Simulation summary

[PBEsol] C in Fd-3m, interstitial Na, charge state -1 (remark: from a small supercell, whose images affect the defect strongly): on-site spring constant k_min of sodium in the most compliant direction = 31.8 eV/Å², Na self-force constant in the principal direction of intermediate stiffness = 37.6 eV/Å², on-site force constant of Na along the stiffest direction = 74.5 eV/Å²
[r2SCAN] InSb (F-43m) with Si replacing 6.25% of the Sb atoms (9.0×10²⁰ cm⁻³), ordered neutral dopants, r2SCAN+rVV10 lattice parameters of the pristine host, spin-orbit coupling neglected (remark: the same calculation in HSE06 missed its lab check): absorption-edge blueshift = 0.611 eV, hole effective mass from the plasma frequency = 0.402 m_0, unscreened Drude plasma energy = 1.76 eV
[HISS] C on Si's site near the interface of SiO2 on Si3N4, 1.8 Å into the amorphous SiO2 from interface 2, at a site bonded to 1 N + 3 O (remark: one site in one model; a metastable level in HSE06; includes a wider rearrangement of the stack; its depth differs with its charge; the same calculation in HSE06 missed its lab check): E(-1/-2) − E_V, with E_V of amorphous Si3N4 = 3.52 eV
[LAK on r2SCAN geometries] low-density a-InGaZnO4 model with ρ = 5.53 g·cm⁻³, Zn atom (bonded to 4 O; 3.24 Å from the defect) at an O vacancy with one H 3.2 Å away (charge -1; as H on metal; the missing O was bonded to 3 In and 1 Ga; the metals nearest to the vacant site are Zn at 1.4 Å, In at 1.8 Å, In at 2.3 Å, Ga at 3.0 Å and Ga at 3.5 Å) (remark: such values missed their lab check; a learned potential made the glass; metals trap two of the electrons, and in HSE06 such forms are almost never as stable as charge +1; includes a lasting rearrangement of the glass): ⁶⁷Zn NMR quadrupolar coupling parameter C_Q = -22.2 MHz
[PBEsol] adsorbate-free Ir(111), band of the bend of CH bonded to two C and Pt (mixed with the bend of CH bonded to two C and Ir; the 3rd highest in wavenumber of 4 such; 2 modes per cell) at the reacting site after the step Pt(MeCp)Me3 → Pt(MeCp)Me2* + Me*, cell area 1.0 nm² (remark: such values missed their lab check in r2SCAN+rVV10; other bonds also changed, which the equation doesn't show; the product may have lower forms): intensity-weighted band centre (harmonic) = 890 1/cm
[r2SCAN+rVV10] polar orthorhombic (Pca21) ZrO2 with Zn on 3.12% of the cation sites and compensating vacancies on 1.56% of the O sites, clamped to the polar phase's (001) plane at +2% biaxial strain, in its own lowest orientation, one quasi-random Zr31ZnO63 cell (remark: not checked against measurements): calculated VBM–CBM gap (counting any defect levels) = 3.88 eV
[ωB97M-V//r2SCAN+rVV10] MgF2 surface with (110) orientation, reaction Mg* + 2 F* + en(g) → Mg vacancy + MgF2(en)(g) (en = ethylenediamine) at a top Mg atom (originally bonded to 5 F), 1.58 nm² surface cell (remark: not checked against measurements): overall reaction energy per atom removed = 3.88 eV
[rev-vdW-DF2] decomposition of *CH3OH to *CH3 and *OH on CO-modified Mo(321) (CO coverage 9.0 nm⁻²), surface cell area 1.11 nm² (remark: this method missed its lab check on clean surfaces' barriers; the layer has a lower arrangement that the search missed; the search may have missed a lower arrangement of the layer; the barrier may be too low, as DFT didn't follow the whole path): activation energy (E_a) relative to the adsorbed reactant state = 1.53 eV, E_TS − E(gas-phase reactant) = 0.34 eV